According to rev-vdW-DF2, Lu2Mg2Rh3Te8 [R-3m] has a magnetic moment per atom of 0.00 μ_B/atom. At the DFT (r2SCAN) level, the (110) facet of HfAu [P4/nmm] shows an E_surf of 1.63 J/m^2. At the DFT (r2SCAN) level, Ca5Ag2N4 [P4/ncc] shows a shear modulus μ of 33 GPa and a tensile modulus of 86 GPa. At the DFT (r2SCAN) level, CsLa3Ir3Si10 [Cmcm] shows a density of 6.81 g/cm3, an E_hull (compound itself excluded from the hull) of 49 meV/atom, a crystal binding energy relative to isolated atoms of 5.50 eV per atom and a total DOS at the Fermi energy of 0.31 per eV per atom. At the r2SCAN+rVV10 level, C4H2B3N3 [R3m] shows a B0 of 133 GPa. According to DFT (r2SCAN), Mg2Ru4Al3 [I4/mmm] has a shear modulus μ of 79 GPa and a tensile modulus of 195 GPa. According to DFT (r2SCAN), ordered Ta0.5Nb0.5C [R-3m] has a shear modulus μ of 224 GPa and a tensile modulus of 547 GPa. At the DFT (r2SCAN) level, YAlS3 [Pnma] shows a density of 3.67 g/cm3, an E_hull (compound itself excluded from the hull) of 47 meV/atom and a crystal binding energy relative to isolated atoms of 5.10 eV per atom. According to G0W0 with spin-orbit coupling, BiSc(BO3)2 [R-3] has a computed band gap of 5.19 eV. According to DFT (r2SCAN), Sc2ON [R-3m] has a density of 4.46 g/cm3, an E_hull (compound itself excluded from the hull) of -8 meV/atom, a crystal binding energy relative to isolated atoms of 6.69 eV per atom and a total DOS at the Fermi energy of 0.27 per eV per atom. According to DFT (r2SCAN), CaSiF6 [P-31c] has a B0 of 21 GPa. According to DFT (r2SCAN), MgInO(BO3) [Pnma] has a density of 4.77 g/cm3, an E_hull (compound itself excluded from the hull) of 7 meV/atom and a crystal binding energy relative to isolated atoms of 5.57 eV per atom. According to DFT (r2SCAN), Cd15Zn16AlPTe31 [Cm] has a V/N of 31.3 Å³ per atom. At the r2SCAN+rVV10 level, SrGe2 [P6_3mc] shows a B0 of 54 GPa. According to DFT (r2SCAN), wittichenite BiCu3S3 has a shear modulus μ of 14 GPa and a tensile modulus of 39 GPa. At the r2SCAN+rVV10 level, Zn3BeSe4 [I-42m] shows a formation enthalpy of -0.85 eV per atom. At the DFT (r2SCAN) level, VMo7PdAu3 [P2/m] shows a V/N of 15.8 Å³ per atom. At the DFT (r2SCAN) level, SrCa2O3 [Fddd] shows a formation enthalpy of -3.11 eV per atom. According to DFT (r2SCAN), the (001) facet of Sr16Bi7PdSc7HfO48 [P-1] (remark: may be polar) has an E_surf of 1.19 J/m^2. At the DFT (r2SCAN) level, YMgO [Cmce] shows a density of 3.41 g/cm3, an E_hull (compound itself excluded from the hull) of 66 meV/atom, a crystal binding energy relative to isolated atoms of 5.02 eV per atom and a total DOS at the Fermi energy of 0.17 per eV per atom. At the r2SCAN+U level, PbCo7F16 [I422] shows a formation enthalpy of -2.31 eV per atom. According to DFT (r2SCAN), Ni7Pd3Au2 [P-1] has a density of 11.92 g/cm3, an E_hull (compound itself excluded from the hull) of 97 meV/atom, a crystal binding energy relative to isolated atoms of 4.25 eV per atom and a total DOS at the Fermi energy of 0.76 per eV per atom. According to DFT (r2SCAN), the point defect V_Se[0] in Sc2BiSe [R-3m] has a total magnetic moment change ΔM upon vacancy formation of 0.00 μB. According to DFT (r2SCAN), Cs2HfTa3O9F3 [P2_13] has a formation enthalpy of -3.29 eV per atom.